Simulation summary

At the r²SCAN ΔSCF on r²SCAN+rVV10 geometries level, a surface Hf atom (bonded to 4 F and 4 O; 2.2 Å below the adsorbate-free surface's top heavy atom) beside intact adsorbed dicobalt hexacarbonyl tert-butylacetylene on fluorinated monoclinic HfO₂(-111) with a surface F density of 18.3 × 10¹⁴ cm⁻² (surface coverage 0.76 nm⁻²) (remark: its lab check passed, but had no case like this; the surface is metastable, as it has a lower form; its calibration, in a metal, may not carry over; a bond of the surface opens; less sure, as electrons probably drifted into a level that the hole pulls down; less sure for a transition metal in a compound) shows a Hf 4f7/2 core-level binding energy (CLBE, from the surface's pre-adsorption vacuum level, aligned to one measured peak) of 24.73 eV.